ordered Ge0.25Si0.75 [P-4m2], +3.6% (100) biaxial strain, out-of-plane dimension fixed
functional: DFT (PBE)
calculated E_g (direct): 0.544 eV

Hf3S3Te2Se [P31m], +2% uniaxial strain along [11-20]
functional: PBE+D3(BJ)
mean atomic volume: 24.9 Å3/atom

ordered Sn0.5Ge0.5Se0.5Te0.5 [Pm], shear strain of +3.6% between the [100] and [010] directions
functional: GW (G₀W₀@PBEsol)
calculated E_g (direct): 0.856 eV

SnCSi6 [P-42m], under biaxial strain of -0.5% in the (001) plane
functional: DFT (PBEsol)
strain-induced change in total energy: 0.489 meV atom⁻¹
average in-plane stress (tensile positive): -0.796 GPa